Calculated properties

We ran PET-MAD-S 1.6 (machine-learned potential) on monoclinic Sc5GaN6 (C2/m, #12) (+3% biaxial strain in the (001) plane) and found that its energy relative to the unstrained structure is 27.44 meV per atom and its mean biaxial stress (tension positive) is 12.66 GPa. We ran HSE06+D3 on monoclinic Ga2Te2S3 (C2/m, #12) and found that its average volume per atom is 26.5 A^3/atom. When TiNb11 (Cmmm) (-2% uniaxial strain along [100]) is calculated with r2SCAN, the average transverse strain is 0.907 %. We ran PBEsol on orthorhombic NiAg5 (Cmmm, #65) and found that its E_form is 0.11 eV atom⁻¹. When monoclinic C2H8IN (C2/m, #12) (at 3 GPa) is calculated with HSE06+D3(BJ), the computed Eg is 5.88 eV. We ran PBE0 on monoclinic Mn3FeGe2F12 (C2, #5) (on the lattice of Mn3FeSn2F12) and found that its largest single-site spin moment (m_max) is 4.370 μB. When rhombohedral Al6TeO12 (R-3, #148) is calculated with SOGGA11, the electron effective mass is 0.56 m₀. When orthorhombic Fr9SbP2 (Immm, #71) is calculated with HSE06, the average volume per atom is 48.3 A^3/atom.